## cadmium zinc selenide CdZnSe2 (Cm, monoclinic), (010) slab, outermost layer CdZnSe2, subsurface CdZnSe2, from the bulk band edges
r²SCAN+rVV10 results
ionisation energy: 5.85 eV

## tungsten molybdenum iron boride WMoFeB2 (Imm2, orthorhombic), (001) slab, outermost layer Mo, subsurface W and, on the other side, outermost layer FeB2, subsurface W
r²SCAN results
surface energy γ̄ (mean of top and bottom surfaces): 3.45 J/m^2
directionally averaged mean tensile surface stress f: 3.0 N/m

## KCeGeSe4 (P21), (10-1) surface, ending in Ce over Se, from the bulk band edges
r²SCAN+rVV10 results
ionisation energy: 4.11 eV

## KHfS2F (P21/m), Nb on Hf's site
HSE06 results
charge-state transition level (+1/0) referenced to the VBM: 1.52 eV
charge-state transition level (+1/0) under the CBM: 1.23 eV
charge-state transition level (0/-1) referenced to the VBM: 2.43 eV
charge-state transition level (0/-1) under the CBM: 0.32 eV

## rhombohedral YOF (R-3m, rhombohedral), vacant oxygen site
r²SCAN with HSE06 band edges results
remark: further charges may be stable
charge-state transition level (-1/-2) referenced to the VBM: 6.23 eV
charge-state transition level (-1/-2) under the CBM: 0.41 eV

## yttrium zinc germanide YZnGe (P63/mmc, hexagonal), single Ge ↔ Zn site swap, charge: 0
r²SCAN results
formation energy of a close antisite pair: 1.12 eV

## niobium vanadium selenide Nb2VSe4 (C2/m, monoclinic), (40-1) slab, outermost layer Se, subsurface V and Nb and, on the other side, outermost layer Se, subsurface Nb
r²SCAN results
surface energy γ̄ (mean of top and bottom surfaces): 0.78 J/m^2
directionally averaged mean tensile surface stress f: 0.4 N/m

## PbAs2O6 (P-31m, trigonal), silicon dopant on an arsenic site
r²SCAN with HSE06 band edges results
remark: further charges may be stable
no. of unpaired e⁻ (charge 0): 1
no. of unpaired e⁻ (charge -1): 0.00

## NH4CsF2 (Pnma, orthorhombic), holmium dopant on a cesium site
r²SCAN with HSE06 band edges results
remark: further charges may be stable
number of unpaired non-4f electrons (q = +2): 0.00
number of unpaired non-4f electrons (q = +1): 1

## scandium tin carbide Sc6Sn2C (Fm-3m, cubic), (111) slab, outermost layer Sc3Sn, subsurface C
r²SCAN results
mean of the two principal surface stresses (tension positive): 1.1 N/m

## Tutton salt Rb2Ni(SeO4)2·6H2O(010), outermost layer O, subsurface OH
r²SCAN+U results
outward relaxation of surface O atoms relative to the slab center: -0.01 Å

## stetindite (CeSiO4), aluminum dopant on a silicon site
r²SCAN with HSE06 band edges results
0–0 transition energy for electron capture starting from charge state 0: 2.74 eV
dFC (electron capture, initial charge state 0): 0.78 eV
⟨ħω⟩ (e⁻ capture, initial q = 0): 50 meV
S (Huang–Rhys, lower bound) for e⁻ capture at q = 0: 15.5
classical barrier height Eb for radiationless electron capture at defect charge 0: 1.23 eV
luminescence band maximum for radiative capture of an electron by the defect with charge 0: 1.96 eV

## LT-TiPtGe(100), outermost layer Pt, subsurface TiGe
r²SCAN results
vacuum work function: 4.43 eV

## Tb3WO6(BO3) (P63, hexagonal), zirconium dopant on a terbium site, in the growth environment that most promotes this defect
r²SCAN with HSE06 band edges results
remark: further charges may be stable
charge-state +1 formation energy (EF at the VB maximum): -3.04 eV
charge-state 0 formation energy (EF at the VB maximum): 0.91 eV
charge-state -1 formation energy (EF at the VB maximum): 6.39 eV

## calcium vanadium oxide CaV2O4 (C2221, orthorhombic), (001) slab, outermost layer O, subsurface V, from the bulk band edges
r²SCAN+U results
electron affinity χ: 2.94 eV

## In4Sb3Se(101) (I-42m, tetragonal), outermost layer a half-occupied layer of Se, subsurface In
r²SCAN+rVV10 results
surface energy σ: 0.39 J/m^2

## tin selenide Sn2Se3 (Pnma, orthorhombic), (001) slab, outermost layer Se, subsurface Sn
r²SCAN+rVV10 results
surface energy σ: 0.21 J/m^2

## yttrium scandium nitride Y2ScN3 (P-3m1, trigonal), interstitial hydrogen
HSE06 results
charge-state transition level (+1/0) referenced to the VBM: 0.99 eV
charge-state transition level (+1/0) under the CBM: 0.00 eV

## copper selenide Cu2Se3 (Fdd2, orthorhombic), (100) slab, outermost layer Cu, subsurface Se
r²SCAN results
mean of the two principal surface stresses (tension positive): 1.2 N/m

## cesium yttrium cadmium selenide CsYCdSe3 (Cmcm, orthorhombic), vacant cesium site
DD-RSH-CAM results
remark: further charges may be stable
charge-state transition level (0/-1) referenced to the VBM: 0.57 eV
charge-state transition level (0/-1) under the CBM: 3.21 eV

## BiMnO(AsO4) (P-1, triclinic), (001) slab, outermost layer O, subsurface As
r²SCAN+U results
site-projected magnetic moment of the outermost Mn atoms: 4.16 Bohr magnetons

## MgS2O7 (P-1, triclinic), vacant oxygen site, on the 2i (0.22, 0.52, 0.86) site
r²SCAN with HSE06 band edges results
remark: From another starting structure this defect rearranged the whole cell, so a lower form exists, its energies are upper limits, and its levels may be wrong
charge-state transition level (-1/-2) referenced to the VBM: 5.89 eV
charge-state transition level (-1/-2) under the CBM: 1.97 eV

## Cu2BeSiS4 (I-42m, tetragonal), antisite silicon on the beryllium sublattice, in the growth environment that most promotes this defect
r²SCAN with HSE06 band edges results
remark: further charges may be stable
formation energy ΔEf with the Fermi level at the center of the bandgap: 2.52 eV

## LiCuCO3 (P21/c, monoclinic), magnesium dopant on a copper site
HSE06 results
charge-state transition level (+1/-1) referenced to the VBM: 2.14 eV
charge-state transition level (+1/-1) under the CBM: 1.42 eV